{"compound": "gallium aluminum antimonide Ga5Al2Sb7", "space_group": "Imm2", "system": "point defect v_{Ga}^{0} (site 2 of 3), simulation box of 28 atoms", "method": "HSE06", "remark": "doubtful", "net spin magnetisation per cell [μ_B]": 0.251, "maximum atom-resolved spin moment [μ_B]": 0.045}
{"compound": "WMoS2Se2", "space_group": "Pm", "system": "point defect Sb_{Se} (site 1 of 4), 1 in every 8 substituted", "method": "optB88-vdW", "remark": "doubtful", "net spin magnetisation per cell [μ_B]": 0.009, "maximum atom-resolved spin moment [μ_B]": 0.002}
{"compound": "MnFe2Al", "space_group": "Immm", "system": "Cd substituting for Al, under +0.75% of biaxial strain in the (100) plane ({110} on the underlying cubic axes), 1 in 8", "method": "r²SCAN", "remark": "doubtful: the moment doesn't fit the electron count, so bands are partly filled on this k-mesh", "net spin magnetisation per cell [μ_B]": 23.66, "maximum atom-resolved spin moment [μ_B]": 3.307}
{"compound": "aluminum nitride", "space_group": "F-43m", "system": "point defect Ge_{Al}, 3.7% Ge-doped", "method": "PBEsol", "remark": "doubtful", "net spin magnetisation per cell [μ_B]": 0.328, "maximum atom-resolved spin moment [μ_B]": 0.007}
{"compound": "GaAlO3", "space_group": "R32", "system": "neutral Ga vacancy, 40-atom cell", "method": "r²SCAN", "net spin magnetisation per cell [μ_B]": 3, "maximum atom-resolved spin moment [μ_B]": 0.467}
{"compound": "Hf4S5ClSe2", "space_group": "P3m1", "system": "dopant pair: middle", "method": "r²SCAN", "remark": "doubtful: the moment doesn't fit the electron count, so bands are partly filled on this k-mesh", "net spin magnetisation per cell [μ_B]": 0.699, "maximum atom-resolved spin moment [μ_B]": 0.044}
{"compound": "α-quartz SiO2", "space_group": "P3221", "system": "B substituting for Si, 1 in 9", "method": "r²SCAN", "net spin magnetisation per cell [μ_B]": 1, "maximum atom-resolved spin moment [μ_B]": 0.215}
{"compound": "aluminum oxide", "space_group": "Pnnm", "system": "point defect P_{O} (2-fold site), 8.33% P-doped", "method": "PBEsol", "net spin magnetisation per cell [μ_B]": 1, "maximum atom-resolved spin moment [μ_B]": 0.856}
{"compound": "hafnia", "space_group": "P42/nmc", "system": "point defect F_{O}, biaxial ε∥ = -3% on (001), 6.25% F", "method": "PBE", "remark": "doubtful: the moment doesn't fit the electron count, so bands are partly filled on this k-mesh", "net spin magnetisation per cell [μ_B]": 0.627, "maximum atom-resolved spin moment [μ_B]": 0.046}
{"compound": "tungsten molybdenum selenide WMoSe4", "space_group": "C2/m", "system": "vanadium-for-Mo substitution, 1 in every 4 substituted", "method": "PBE", "remark": "doubtful: the moment doesn't fit the electron count, so bands are partly filled on this k-mesh", "net spin magnetisation per cell [μ_B]": 0.656, "maximum atom-resolved spin moment [μ_B]": 0.391}
{"compound": "WMoSe2Te2", "space_group": "P3m1", "system": "point defect P_{Se} (next to 3 W), 12.5% P-doped", "method": "rev-vdW-DF2", "remark": "doubtful: the moment doesn't fit the electron count, so bands are partly filled on this k-mesh", "net spin magnetisation per cell [μ_B]": 0.556, "maximum atom-resolved spin moment [μ_B]": 0.070}
{"compound": "Li4NF", "space_group": "I41/a", "system": "point defect O_{N}, 1 in every 8 substituted", "method": "mBJ", "remark": "doubtful: the moment doesn't fit the electron count, so bands are partly filled on this k-mesh", "net spin magnetisation per cell [μ_B]": 0.778, "maximum atom-resolved spin moment [μ_B]": 0.022}
{"compound": "SnPtS3Se", "space_group": "Pm", "system": "V substituting for Sn, 1 in 4", "method": "LDA", "net spin magnetisation per cell [μ_B]": 1.077, "maximum atom-resolved spin moment [μ_B]": 1.295}
{"compound": "Rb2GeS3", "space_group": "C2/m", "system": "point defect Br_{S} (site 1 of 3), 16.7% Br-doped", "method": "PBE", "net spin magnetisation per cell [μ_B]": 1, "maximum atom-resolved spin moment [μ_B]": 0.232}
{"compound": "potassium manganese selenide K6MnSe4", "space_group": "P63mc", "system": "point defect v_{Se}^{0} (7-fold site), simulation box of 44 atoms", "method": "PBEsol", "net spin magnetisation per cell [μ_B]": 20, "maximum atom-resolved spin moment [μ_B]": 4.149}
{"compound": "sodium yttrium sulfide", "space_group": "R-3m", "system": "point defect v_{Y}^{0}, simulation box of 28 atoms", "method": "PBEsol", "remark": "doubtful: the moment doesn't fit the electron count, so bands are partly filled on this k-mesh", "net spin magnetisation per cell [μ_B]": 2.567, "maximum atom-resolved spin moment [μ_B]": 0.202}